DFT results

At the DFT (r2SCAN) level, an O atom (bonded to 1 In and 2 Ga; 3.26 Å from the defect) at interstitial H (charge +1; as a hydroxyl; nearest metals Ga at 2.4 Å, In at 2.6 Å, Ga at 2.9 Å, In at 3.0 Å and In at 3.2 Å) in amorphous InGaO_x (In/Ga = 1/1) (remark: such values missed their lab check; a learned potential made the glass) shows a ¹⁷O quadrupolar coupling constant C_Q of 3.92 MHz and an electric-field-gradient (EFG) asymmetry η of 0.61.
According to LAK on r2SCAN geometries, an O atom (bonded to 2 Ga and 1 Zn; 3.53 Å from the defect) at interstitial H (charge +1; as a hydroxyl; nearest metals Ga at 2.5 Å, Zn at 2.5 Å, Zn at 2.5 Å, Zn at 2.6 Å and Ga at 3.0 Å) in InGaZnO4 (amorphous) (remark: such values missed their lab check; a learned potential made the glass) has a ¹⁷O quadrupolar coupling constant C_Q of 4.81 MHz.
At the HSE06 on r2SCAN geometries level, an O atom (bonded to 3 Zn; to 1 In and 3 Zn without the defect; 1.82 Å from the defect) at interstitial H (charge -1; as a hydroxyl; nearest metals Zn at 2.6 Å, In at 2.7 Å, In at 2.8 Å, Zn at 2.9 Å and Zn at 2.9 Å) in amorphous InZnO_x (In/Zn = 1/3) (remark: such values missed their lab check; a learned potential made the glass; it may ionize in a larger cell; metals trap two of the electrons, and in HSE06 such forms are almost never as stable as charge +1) shows a ¹⁷O quadrupolar coupling constant C_Q of 2.51 MHz.
At the DFT (r2SCAN) level, an O atom (bonded to 2 In and 2 Ga at 1.86 to 2.49 Å) in amorphous mixed oxide of indium, gallium and zinc in the atomic proportions 3:2:1 (pristine, quenched model 1) (remark: such values missed their lab check; a learned potential made the glass; the sign means little, as η is near 1) shows a ¹⁷O quadrupolar coupling constant C_Q of -3.11 MHz and an electric-field-gradient (EFG) asymmetry η of 0.99.
At the HSE06 on r2SCAN geometries level, an O atom (bonded to 3 In; 2.82 Å from the defect) at an O vacancy holding two H (charge 0; as two H on metals; the missing O was bonded to 3 In; nearest metals In at 1.9 Å, In at 2.2 Å, In at 2.3 Å, Zn at 2.9 Å and Zn at 3.2 Å) in amorphous In-Ga-Zn oxide (In:Ga:Zn = 4:2:3) (remark: such values missed their lab check; a learned potential made the glass; the sign means little, as η is near 1) shows a ¹⁷O quadrupolar coupling constant C_Q of 5.36 MHz.
According to LAK on r2SCAN geometries, an O atom (bonded to 2 Ga and 1 Zn; 2.66 Å from the defect) at an O vacancy holding one H (charge +1; as H on metal; the missing O was bonded to 2 In, 1 Ga and 1 Zn; nearest metals In at 2.1 Å, In at 2.2 Å, Ga at 2.2 Å, Zn at 2.6 Å and Zn at 3.6 Å) in amorphous mixed oxide of indium, gallium and zinc in the atomic proportions 1:3:2 (remark: such values missed their lab check; a learned potential made the glass) has a ¹⁷O quadrupolar coupling constant C_Q of -2.86 MHz.
At the LAK on r2SCAN geometries level, an O atom (bonded to 1 In and 2 Ga at 1.80 to 2.60 Å) in amorphous mixed oxide of indium, gallium and zinc in the atomic proportions 2:1:1 (pristine, quenched model 2) (remark: such values missed their lab check; a learned potential made the glass) shows a ¹⁷O quadrupolar coupling constant C_Q of -5.04 MHz.
At the HSE06 on r2SCAN geometries level, an O atom (bonded to 1 Ga and 3 Zn at 1.80 to 2.06 Å) in amorphous mixed oxide of indium, gallium and zinc in the atomic proportions 2:1:2 (pristine, quenched model 1) (remark: such values missed their lab check; a learned potential made the glass; the sign means little, as η is near 1) shows a ¹⁷O quadrupolar coupling constant C_Q of 2.72 MHz.
At the r2SCAN with semicore states level, an O atom (bonded to 1 Ga and 3 Zn at 1.87 to 2.05 Å) in amorphous GaZnO_x (Ga/Zn = 1/2) (pristine, quenched model 1) (remark: such values missed their lab check; a learned potential made the glass) shows a ¹⁷O quadrupolar coupling constant C_Q of -3.07 MHz.
According to HSE06 on r2SCAN geometries, an O atom (bonded to 3 Ga; 2.66 Å from the defect) at an O vacancy holding two H (charge +2; as one H on metal and a hydroxyl; the missing O was bonded to 3 Ga; nearest metals Ga at 1.6 Å, Ga at 2.0 Å, Ga at 2.3 Å, Zn at 3.1 Å and Ga at 3.2 Å) in amorphous Ga-Zn oxide (Ga:Zn = 2:1) (remark: such values missed their lab check; a learned potential made the glass) has a ¹⁷O quadrupolar coupling constant C_Q of 6.13 MHz.
At the HSE06 on r2SCAN geometries level, an O atom (bonded to 3 In and 1 Ga; 3.61 Å from the defect) at an O vacancy (charge +2; the missing O was bonded to 2 In and 1 Ga; nearest metals Ga at 1.8 Å, In at 2.5 Å, In at 2.6 Å, In at 2.9 Å and In at 3.4 Å) in amorphous InGaO_x (In/Ga = 2/1) (remark: such values missed their lab check; a learned potential made the glass; includes a lasting rearrangement of the glass) shows a ¹⁷O quadrupolar coupling constant C_Q of -2.88 MHz.
At the HSE06 on r2SCAN geometries level, an O atom (bonded to 2 In, 1 Ga and 2 Zn; to 2 In, 1 Ga and 1 Zn without the defect; 2.86 Å from the defect) at interstitial H (charge -1; as H on metal; nearest metals Ga at 1.6 Å, Zn at 2.1 Å, In at 3.1 Å, Zn at 3.2 Å and In at 3.3 Å) in amorphous mixed oxide of indium, gallium and zinc in the atomic proportions 3:1:2 (remark: such values missed their lab check; a learned potential made the glass; usually not the lowest form at this charge; includes a lasting rearrangement of the glass) shows a ¹⁷O quadrupolar coupling constant C_Q of -3.82 MHz.
At the DFT (r2SCAN) level, an O atom (bonded to 3 In and 1 Zn; 3.20 Å from the defect) at interstitial H (charge -1; as H on metal; nearest metals Zn at 1.6 Å, In at 2.0 Å, In at 3.3 Å, Ga at 3.4 Å and In at 3.6 Å) in amorphous mixed oxide of indium, gallium and zinc in the atomic proportions 2:2:1 (remark: such values missed their lab check; a learned potential made the glass; usually not the lowest form at this charge; includes a lasting rearrangement of the glass) shows a ¹⁷O quadrupolar coupling constant C_Q of -1.68 MHz and an electric-field-gradient (EFG) asymmetry η of 0.76.
At the HSE06 on r2SCAN geometries level, an O atom (bonded to 3 In and 1 Zn; 3.45 Å from the defect) at an O vacancy (charge +2; the missing O was bonded to 1 In and 3 Zn; nearest metals Zn at 2.0 Å, Zn at 2.2 Å, Zn at 2.5 Å, In at 2.6 Å and Zn at 3.4 Å) in amorphous InZnO_x (In/Zn = 1/1) (remark: such values missed their lab check; a learned potential made the glass) shows a ¹⁷O quadrupolar coupling constant C_Q of -1.76 MHz.
At the LAK on r2SCAN geometries level, an O atom (bonded to 3 In and 1 Ga; to 2 In, 1 Ga and 1 Zn without the defect; 3.82 Å from the defect) at an O vacancy (charge 0; the missing O was bonded to 2 In and 1 Ga; nearest metals In at 1.6 Å, In at 1.8 Å, Ga at 2.8 Å, In at 3.2 Å and In at 3.9 Å) in amorphous mixed oxide of indium, gallium and zinc in the atomic proportions 4:1:1 (remark: such values missed their lab check; a learned potential made the glass; includes a lasting rearrangement of the glass) shows a ¹⁷O quadrupolar coupling constant C_Q of 2.36 MHz.
According to DFT (r2SCAN), an O atom (bonded to 1 In, 1 Ga and 1 Zn; 2.81 Å from the defect) at interstitial H (charge -1; as H on metal; nearest metals Zn at 1.7 Å, In at 1.9 Å, Ga at 2.9 Å, Zn at 3.4 Å and Zn at 3.5 Å) in amorphous mixed oxide of indium, gallium and zinc in the atomic proportions 1:1:2 (remark: such values missed their lab check; a learned potential made the glass; usually not the lowest form at this charge) has a ¹⁷O quadrupolar coupling constant C_Q of 4.63 MHz and an electric-field-gradient (EFG) asymmetry η of 0.40.